DFT results

Crystal & Space group & Case & Method & Remark & Metastable (+/0) CTL above the VBM [eV] & Metastable (+/0) CTL below the CBM [eV] \\
\hline
monoclinic HfO$_{2}$ & No. 14 & (Lu$_{\mathrm{Hf}}$ + N$_{\mathrm{O}}$) complex & HSE06 & the host may rearrange around Lu_Hf–N_O(+1) & 2.20 & 3.48 \\